Computed values

| compound | space group | system | method | remark | result |
|---|---|---|---|---|---|
| Ba2 Cu1 O3 | Immm | Y_Ba, doped with 25% yttrium | LDA | - | average DOS within approximately ±0.4 eV of the Fermi level 0.258 states/eV per atom |
| Al4 Ir5 Mo1 | P4/mmm | - | r2SCAN+SOC | doubtful | average DOS within approximately ±0.4 eV of the Fermi level 0.265 states/eV per atom |
| Al2 Cu1 Ni1 Pt2 Ti2 | P-4m2 | - | r2SCAN+rVV10 | - | average DOS within approximately ±0.4 eV of the Fermi level 0.572 states/eV per atom |
| Co3Si | P63/mmc | Re substituting for Si, 1 in 6 | PBEsol | - | average DOS within approximately ±0.4 eV of the Fermi level 1.282 states/eV per atom |
| Nb1 S1 | P-3m1 | Ag_Nb, 1/18 substitution | HSE03 | - | average DOS within approximately ±0.4 eV of the Fermi level 0.473 states/eV per atom |
| Nb1 O8 Ti3 | Cm | neutral V_O (site 3 of 8), periodic cell with 36 atoms | HSE06 | - | average DOS within approximately ±0.4 eV of the Fermi level 0.260 states/eV per atom |
| Ti4O5 | I4/m | - | HSE03 | - | average DOS within approximately ±0.4 eV of the Fermi level 0.349 states/eV per atom |
| ordered NbWS3.5Te0.5 | P3m1 | neutral Te_S (site 1 of 7), periodic cell with 36 atoms | r2SCAN+D3(BJ)-ATM | - | average DOS within approximately ±0.4 eV of the Fermi level 0.426 states/eV per atom |
| La9InAl2 | P4/mmm | Y substituting for La (site 3 of 4), 1 in 18 | PBEsol | - | average DOS within approximately ±0.4 eV of the Fermi level 1.179 states/eV per atom |
| Ca2PtNi3 | R-3m | Ba substituting for Ca, 1 in 8 | LDA | - | average DOS within approximately ±0.4 eV of the Fermi level 0.763 states/eV per atom |
| Ga1 Hf1 Pd1 | P-62c | Ni_Pd (10-fold site), 1/12 substitution | r2SCAN | - | average DOS within approximately ±0.4 eV of the Fermi level 0.368 states/eV per atom |
| MoAl5 | R-3c | As substituting for Al (next to 9 Al and 3 Mo), 1 in 40 | r2SCAN | - | average DOS within approximately ±0.4 eV of the Fermi level 0.275 states/eV per atom |
| Ir1 Mg1 Pt1 Zn1 | F-43m | neutral Mg_Ir, periodic cell with 32 atoms | PBEsol | - | average DOS within approximately ±0.4 eV of the Fermi level 0.237 states/eV per atom |
| Al1 Au4 Sc1 Zn2 | R-3m | - | r2SCAN | - | average DOS within approximately ±0.4 eV of the Fermi level 0.354 states/eV per atom |
| Pt1 Ta4 | I4/m | Pd_Pt, 1/5 substitution | PBEsol | - | average DOS within approximately ±0.4 eV of the Fermi level 0.767 states/eV per atom |
| Ag3 Al2 Au1 | Amm2 | - | PBEsol | - | average DOS within approximately ±0.4 eV of the Fermi level 0.238 states/eV per atom; enthalpy of mixing ΔH_mix from the I4/mmm end members Au2Al and Ag2Al -15.81 meV/atom |
| Ag1 Au4 Pt1 | Cmc21 | - | PBEsol | - | average DOS within approximately ±0.4 eV of the Fermi level 0.359 states/eV per atom |
| Ag1 La2 Sc1 | P4mm | neutral V_Ag, periodic cell with 32 atoms | r2SCAN+SOC | - | average DOS within approximately ±0.4 eV of the Fermi level 1.384 states/eV per atom |
| Y2Pt3Cu | P63/mmc | Ta substituting for Y, 1 in 12 | PBEsol | - | average DOS within approximately ±0.4 eV of the Fermi level 0.503 states/eV per atom |
| Ba1 Ge2 Mn2 | I4/mmm | Cs_Ba, 1/5 substitution | AM05 | - | average DOS within approximately ±0.4 eV of the Fermi level 0.631 states/eV per atom; spin polarization near the Fermi level -38.78 %; M_tot per cell 21.98 μ_B; largest atomic spin magnetic moment 2.322 μ_B |
| Y3Ir2In4 | P-6 | - | rVV10 | - | average DOS within approximately ±0.4 eV of the Fermi level 0.581 states/eV per atom |
| Al2 N2 Nb1 Ti3 | P3m1 | - | HSE06 | - | average DOS within approximately ±0.4 eV of the Fermi level 0.341 states/eV per atom |
| Mo1 Nb2 Se10 Ta2 | R3m | neutral V_Ta (site 2 of 2), periodic cell with 45 atoms | r2SCAN+D3(BJ)-ATM | - | average DOS within approximately ±0.4 eV of the Fermi level 0.540 states/eV per atom |
| Nb4WCr3N4 | Amm2 | - | BEEF-vdW | - | average DOS within approximately ±0.4 eV of the Fermi level 0.378 states/eV per atom |
| O8 Sc2 V3 | C2/m | - | TM | - | average DOS within approximately ±0.4 eV of the Fermi level 0.293 states/eV per atom; spin polarization near the Fermi level 90.48 %; largest atomic spin magnetic moment 1.592 μ_B |
| Hf3Ge2 | P4/mbm | - | optB88-vdW | - | average DOS within approximately ±0.4 eV of the Fermi level 0.676 states/eV per atom |
| Ge3 Sc10 Te3 | P-62m | Bi_Sc (next to 3 Ge, 10 Sc and 2 Te), 1/20 substitution | rMS-RPBEl | - | average DOS within approximately ±0.4 eV of the Fermi level 0.771 states/eV per atom |
| Al4 Fe3 | C2/m | - | r2SCAN | - | average DOS within approximately ±0.4 eV of the Fermi level 0.400 states/eV per atom; spin polarization near the Fermi level -29.37 %; largest atomic spin magnetic moment 2.275 μ_B |
| BaAu2Sn | R-3m | Cd substituting for Au, 1 in 16 | PBEsol | - | average DOS within approximately ±0.4 eV of the Fermi level 0.451 states/eV per atom |
| ordered Hf0.8Zr0.2S1.8Te0.2 | P3m1 | neutral V_Hf (site 1 of 4), periodic cell with 45 atoms | r2SCAN+rVV10+SOC | - | average DOS within approximately ±0.4 eV of the Fermi level 0.052 states/eV per atom |
| IrPt2Ni9 | P4/mmm | Co substituting for Ir, 1 in 4 | r2SCAN | - | average DOS within approximately ±0.4 eV of the Fermi level 1.087 states/eV per atom; spin polarization near the Fermi level -64.35 %; M_tot per cell 37.53 μ_B; largest atomic spin magnetic moment 2.033 μ_B |
| Ag4 In5 | C2/m | Ga_In (10-fold site), 1/15 substitution | r2SCAN | - | average DOS within approximately ±0.4 eV of the Fermi level 0.295 states/eV per atom |